DFT results

r2SCAN meta-GGA gives a self-trapped hole polaron in tetragonal ZnBeGe2As4 (space group I-42m) (remark: no self-trapped carrier was found) a self-trapping energy of 0.00 eV. r2SCAN meta-GGA predicts that electron self-trapping in orthorhombic Al2Ba3F12 (space group Pnnm) has a self-trapping energy of 0.53 eV, an energy level below the conduction band minimum of 4.05 eV and a lattice deformation energy of 3.52 eV.